Simulation summary

At the SevenNet-0 (machine-learned potential) level, a neutral Ti(Zr) center (site 1 of 2) in a sheet of Zr2TiPdTe8 (36-atom supercell, referenced to the pure elements) shows an E_f of 0.4 eV.
According to PET-OMat-S+D3(BJ) (machine-learned potential), a neutral Va(Se) center (site 7 of 7) in triclinic In4Ga4SSe7 [P1, triclinic] (32-atom supercell, referenced to the pure elements) has an E_f of 2.1 eV.
According to LDA, a neutral Y vacancy (site 5 of 5) in LaY14Zr [P4/mmm] (32-atom cell, from the pure elements) (remark: doubtful: it includes the strain energy of another functional's geometry) has an E_f of 2.3 eV.
At the LDA level, a neutral Va(Sn) center in tetragonal Pt9AlSn2 [P4/mmm, tetragonal] (24-atom supercell, referenced to the pure elements) (remark: doubtful: it includes the strain energy of another functional's geometry) shows an E_f of 3.4 eV.
At the r²SCAN level, a neutral Va(Zn) center in monoclinic Mg5ZnIn2 [C2/m, monoclinic] (32-atom supercell, referenced to the pure elements) shows an E_f of 1.0 eV.
At the PBEsol level, a neutral S vacancy (site 2 of 3) in Ca6S5 [C2/m] (33-atom cell, S-rich) shows an E_f of 4.8 eV.
According to PBEsol, a neutral P(As) center in tetragonal In3PAsSb [P-4m2, tetragonal] (24-atom supercell, referenced to the pure elements) has an E_f of 0.0 eV.
At the MACE-MPA-0 (machine-learned potential) level, a neutral Mn(Pd) center (site 1 of 4) in tetragonal Sc2MnPd9 [P4/mmm, tetragonal] (24-atom supercell, referenced to the pure elements) shows an E_f of 0.2 eV.
At the PBEsol level, a neutral Pt(Ga) center (site 1 of 3) in tetragonal Ca2Pt3InGa4 [P-4m2, tetragonal] (30-atom supercell, referenced to the pure elements) shows an E_f of 0.9 eV.
According to HSE06, a neutral Va(Sc) center (10-fold site) in monoclinic Sc2CoSi2 [C2/m, monoclinic] (30-atom supercell, referenced to the pure elements) (remark: doubtful: it includes the strain energy of another functional's geometry) has an E_f of 3.8 eV.
According to HSE06, a neutral V vacancy in Au3VSe4 [P-43m] (32-atom cell, from the pure elements) (remark: doubtful: it includes the strain energy of another functional's geometry) has an E_f of 4.7 eV.
At the OFR2 level, a neutral O(i) center in monoclinic Ag10In3SnSb2 [Pm, monoclinic] (32-atom supercell, referenced to the pure elements) (remark: doubtful: it includes the strain energy of another functional's geometry) shows an E_f of -1.2 eV.
According to LAK, a neutral O(i) center in orthorhombic InAlP2 [Pmm2, orthorhombic] (24-atom supercell, referenced to the pure elements) (remark: doubtful: it includes the strain energy of another functional's geometry) has an E_f of -2.1 eV.
At the PET-OMat-S (machine-learned potential) level, a neutral Au(Sr) center (14-fold site) in tetragonal Sr4Au2N [I4/mmm, tetragonal] (35-atom supercell, referenced to the pure elements) shows an E_f of 0.6 eV.
According to r²SCAN, a neutral As vacancy (site 3 of 5) in InGa2B2As5 [Cm] (30-atom cell, from the pure elements) has an E_f of 3.3 eV.
According to r2SCAN+D3(BJ)-ATM, a neutral O(i) center in monoclinic Sr2Sc2O5 [C2/m, monoclinic] (36-atom supercell, referenced to the pure elements) has an E_f of -0.3 eV.